First-principles data

r2SCAN predicts that Fe-B-Co-Y metallic glass (25 at.% B, 21 at.% Co and 15 at.% Y, balance Fe) (remark: a learned potential made the glass) has a constant-volume specific heat (harmonic approximation, 100 K) of 0.231 kJ/(kg K), a constant-volume specific heat (harmonic approximation, 150 K) of 0.314 kJ/(kg K), a constant-volume specific heat (harmonic approximation, 200 K) of 0.366 kJ/(kg K), a constant-volume specific heat (harmonic approximation, 250 K) of 0.399 kJ/(kg K), a constant-volume specific heat (harmonic approximation, 300 K) of 0.421 kJ/(kg K) and a constant-volume specific heat (harmonic approximation, 400 K) of 0.448 kJ/(kg K).

HSE06 gives As_Si in a-SiN1.333 (mean over sites) (remark: this method missed its lab check in oxides; a learned potential made the glass; only 2 of 6 sites gave a value) a +1 → 0 charge transition level above the valence band top, atoms fixed in the relaxed structure of charge state +1 of 3.80 eV and a vertical transition level (+1 → 0), depth below the conduction band minimum of 0.54 eV.

r²SCAN+rVV10 predicts that a-Si-Na-Zn-O (cation ratio Si:Na:Zn = 80:15:5) (remark: a learned potential made the glass) has an average Born dynamical charge of sodium of 1.10 e, an average Born dynamical charge of oxygen of -1.62 e, an average Born dynamical charge of silicon of 3.17 e and an average Born dynamical charge of zinc of 1.86 e.

r²SCAN+rVV10 gives amorphous In79Ga21 oxide (remark: a learned potential made the glass) a density of 6.68 g/cm^3.